DFT results

1. YNi2Ge (#194), (10-10) facet, 10.5 Å film: r²SCAN electronic DOS in a window of about ±0.2 eV centered on the Fermi energy 0.653 states/eV per atom
2. Nb3W2Mo2 (#166): GGA-PBEsol electronic DOS in a window of about ±0.2 eV centered on the Fermi energy 0.521 states/eV per atom, G_Hill 103.9 GPa, Young's modulus E in the Hill approximation 274.0 GPa, elastic modulus C11 382.5 GPa, elastic modulus C12 175.7 GPa, elastic modulus C13 197.1 GPa
3. Nb4CoAs (#124), (1 0 1) facet, 7.8 Å film: WC electronic DOS in a window of about ±0.2 eV centered on the Fermi energy 0.946 states/eV per atom
4. Y6AuSe5 (C2/m), (010) surface, 18.2 Å film: GGA-PBEsol electronic DOS in a window of about ±0.2 eV centered on the Fermi energy 0.432 states/eV per atom
5. YSc2Sb3, (100)-oriented film, about 8 Å thick ({110} on the underlying cubic axes): HSE electronic DOS in a window of about ±0.2 eV centered on the Fermi energy 0.124 states/eV per atom
6. Cu4Al (#87), (1 1 0) facet, 12.2 Å film: r²SCAN electronic DOS in a window of about ±0.2 eV centered on the Fermi energy 0.304 states/eV per atom
7. Mg3ScNi4 (#123), (1 1 0) facet, 10.9 Å film: GGA-PBEsol electronic DOS in a window of about ±0.2 eV centered on the Fermi energy 0.520 states/eV per atom
8. Au4Ag4Sn (#139): r²SCAN+SOC (remark: doubtful) electronic DOS in a window of about ±0.2 eV centered on the Fermi energy 0.238 states/eV per atom
9. Sr2Cu2CoO2Se2 (#139): LDA+SOC electronic DOS in a window of about ±0.2 eV centered on the Fermi energy 0.540 states/eV per atom, maximum atom-resolved spin moment 1.592 μB, largest magnitude of the atomic orbital moment μ_L 0.089 μB
10. AgCuTl2Cl6 (#139): DFT-LDA electronic DOS in a window of about ±0.2 eV centered on the Fermi energy 0.192 states/eV per atom
11. FeCo3Pd2 (#164), (10-10) facet, 9.0 Å film: r²SCAN electronic DOS in a window of about ±0.2 eV centered on the Fermi energy 0.746 states/eV per atom, spin polarisation near the Fermi level -64.75 %, maximum atom-resolved spin moment 3.028 μB
12. MoVTe4 (Cm), sheet, 3 layers: DFT-LDA electronic DOS in a window of about ±0.2 eV centered on the Fermi energy 0.498 states/eV per atom
13. Y2ZnAl (#225), (1 1 0) facet, 5.0 Å film: vdW-DF-C09 electronic DOS in a window of about ±0.2 eV centered on the Fermi energy 1.105 states/eV per atom
14. BaLa4 (#139), (1 0 1) facet, 3.7 Å film: TASK electronic DOS in a window of about ±0.2 eV centered on the Fermi energy 1.319 states/eV per atom
15. ordered W0.5Mo0.5GeSi (#123), (1 1 0) facet, 4.6 Å film: HSE electronic DOS in a window of about ±0.2 eV centered on the Fermi energy 0.589 states/eV per atom
16. RuRh4Pt4 (#139): rMS-RPBEl electronic DOS in a window of about ±0.2 eV centered on the Fermi energy 1.437 states/eV per atom
17. InSnBi (#107), (1 0 0) facet, 9.0 Å film: r²SCAN+SOC (remark: doubtful) electronic DOS in a window of about ±0.2 eV centered on the Fermi energy 0.520 states/eV per atom
18. Sr6Pt2Pd (P-31m): GGA-PBEsol electronic DOS in a window of about ±0.2 eV centered on the Fermi energy 0.496 states/eV per atom, G_Hill 12.65 GPa, Young's modulus E in the Hill approximation 33.21 GPa, elastic modulus C11 44.88 GPa, elastic modulus C12 21.63 GPa, elastic modulus C13 22.04 GPa
19. Cd4SnS5 (#139), (0 0 1) facet, 13.6 Å film: rev-vdW-DF2 electronic DOS in a window of about ±0.2 eV centered on the Fermi energy 0.130 states/eV per atom
20. AuAg (#51), (1 1 0) facet, 12.2 Å film: rev-vdW-DF2 electronic DOS in a window of about ±0.2 eV centered on the Fermi energy 0.289 states/eV per atom
21. CuGaAl (#129), (1 0 0) facet, 16.3 Å film: BEEF-vdW electronic DOS in a window of about ±0.2 eV centered on the Fermi energy 0.350 states/eV per atom
22. Ba2ScO4 (#139), (0 0 1) facet, 6.6 Å film: HSE electronic DOS in a window of about ±0.2 eV centered on the Fermi energy 0.708 states/eV per atom
23. fcc iridium (#225), (3 1 1) facet, 6.9 Å film: HSE electronic DOS in a window of about ±0.2 eV centered on the Fermi energy 0.888 states/eV per atom
24. Hf2Ni2Sn (P42/mnm), (101) surface, 9.7 Å film: r²SCAN electronic DOS in a window of about ±0.2 eV centered on the Fermi energy 0.581 states/eV per atom
25. Sc5RhAg4 (#123), (1 0 1) facet, 13.0 Å film: vdW-DF3-opt1 electronic DOS in a window of about ±0.2 eV centered on the Fermi energy 0.944 states/eV per atom
26. Au3GeSb (#2), (1 0 0) facet, 8.5 Å film: r²SCAN electronic DOS in a window of about ±0.2 eV centered on the Fermi energy 0.259 states/eV per atom
27. Pd2B (#58), (0 1 0) facet, 12.7 Å film: HSE electronic DOS in a window of about ±0.2 eV centered on the Fermi energy 0.234 states/eV per atom
28. AgIn, (100)-oriented film, about 13 Å thick (on the ordered crystal's own axes), with Sn for the outermost In: HSE electronic DOS in a window of about ±0.2 eV centered on the Fermi energy 0.357 states/eV per atom
29. LaZrNi2Ge2 (P-3m1), (11-20) surface, 8.3 Å film: r²SCAN+rVV10 electronic DOS in a window of about ±0.2 eV centered on the Fermi energy 0.671 states/eV per atom
30. PdCu4Zn5 (#123): r²SCAN+D3(BJ) electronic DOS in a window of about ±0.2 eV centered on the Fermi energy 0.278 states/eV per atom
31. Pd2AuSn4 (#166), (10-11) facet, 11.2 Å film: GGA-PBEsol electronic DOS in a window of about ±0.2 eV centered on the Fermi energy 0.324 states/eV per atom
32. TiCo2NiSi2 (#11), (0 1 0) facet, 7.3 Å film: mBEEF electronic DOS in a window of about ±0.2 eV centered on the Fermi energy 0.659 states/eV per atom